## Ga2 Li1 Tc1 (I4/mmm)
the learned potential PET-MAD, at its own relaxed structure and not DFT's results
V_0 (MLIP-relaxed structure): 13.59 Å³ per atom
formation energy from a machine learning potential at its own optimized geometries: -0.186 eV/atom
ΔE_MLIP vs. competing phases (all phases MLIP-relaxed): 121 meV atom⁻¹

## Br2 Li2 Mg1 Te1 (Cmc21)
the learned potential PET-MAD, at its own relaxed structure and not DFT's results
V_0 (MLIP-relaxed structure): 28.49 Å³ per atom
formation energy from a machine learning potential at its own optimized geometries: -1.488 eV/atom
ΔE_MLIP vs. competing phases (all phases MLIP-relaxed): 36 meV atom⁻¹

## Mg2 Te3 Tl2 (R-3m)
the learned potential PET-MAD, at its own relaxed structure and not DFT's results
V_0 (MLIP-relaxed structure): 35.78 Å³ per atom
formation energy from a machine learning potential at its own optimized geometries: -0.721 eV/atom
ΔE_MLIP vs. competing phases (all phases MLIP-relaxed): 66 meV atom⁻¹

## Au1 Bi1 Th1 (P4/nmm)
the learned potential PET-MAD, at its own relaxed structure and not DFT's results
V_0 (MLIP-relaxed structure): 28.28 Å³ per atom
formation energy from a machine learning potential at its own optimized geometries: -0.682 eV/atom
ΔE_MLIP vs. competing phases (all phases MLIP-relaxed): 47 meV atom⁻¹

## Au1 Ga2 In2 (I4/mmm)
the learned potential PET-MAD, at its own relaxed structure and not DFT's results
V_0 (MLIP-relaxed structure): 21.79 Å³ per atom
formation energy from a machine learning potential at its own optimized geometries: 0.044 eV/atom
ΔE_MLIP vs. competing phases (all phases MLIP-relaxed): 217 meV atom⁻¹

## RhSi2P2 (Cc)
the learned potential PET-MAD, at its own relaxed structure and not DFT's results
V_0 (MLIP-relaxed structure): 16.72 Å³ per atom
formation energy from a machine learning potential at its own optimized geometries: -0.463 eV/atom
ΔE_MLIP vs. competing phases (all phases MLIP-relaxed): 68 meV atom⁻¹

## Rh1 Si2 (Fm-3m)
the learned potential PET-MAD, at its own relaxed structure and not DFT's results
V_0 (MLIP-relaxed structure): 15.05 Å³ per atom
formation energy from a machine learning potential at its own optimized geometries: -0.494 eV/atom
ΔE_MLIP vs. competing phases (all phases MLIP-relaxed): 82 meV atom⁻¹

## Bi4 I2 Pd2 Sr3 (I4/mmm)
the learned potential PET-MAD, at its own relaxed structure and not DFT's results
V_0 (MLIP-relaxed structure): 32.04 Å³ per atom
formation energy from a machine learning potential at its own optimized geometries: -0.978 eV/atom
ΔE_MLIP vs. competing phases (all phases MLIP-relaxed): 66 meV atom⁻¹

## AgIBr (P-1)
the learned potential PET-MAD, at its own relaxed structure and not DFT's results
V_0 (MLIP-relaxed structure): 33.00 Å³ per atom
formation energy from a machine learning potential at its own optimized geometries: -0.245 eV/atom
ΔE_MLIP vs. competing phases (all phases MLIP-relaxed): 65 meV atom⁻¹

## Au1 N1 Th1 (P4/nmm)
the learned potential PET-MAD, at its own relaxed structure and not DFT's results
V_0 (MLIP-relaxed structure): 20.86 Å³ per atom
formation energy from a machine learning potential at its own optimized geometries: -1.411 eV/atom
ΔE_MLIP vs. competing phases (all phases MLIP-relaxed): 2 meV atom⁻¹

## Sc2Ti2ON3 (P4/mmm)
the learned potential PET-MAD, at its own relaxed structure and not DFT's results
V_0 (MLIP-relaxed structure): 10.33 Å³ per atom
formation energy from a machine learning potential at its own optimized geometries: -2.305 eV/atom
ΔE_MLIP vs. competing phases (all phases MLIP-relaxed): 114 meV atom⁻¹

## H2 Ta1 W1 (Pmna)
the learned potential PET-MAD, at its own relaxed structure and not DFT's results
V_0 (MLIP-relaxed structure): 9.61 Å³ per atom
formation energy from a machine learning potential at its own optimized geometries: 0.055 eV/atom
ΔE_MLIP vs. competing phases (all phases MLIP-relaxed): 173 meV atom⁻¹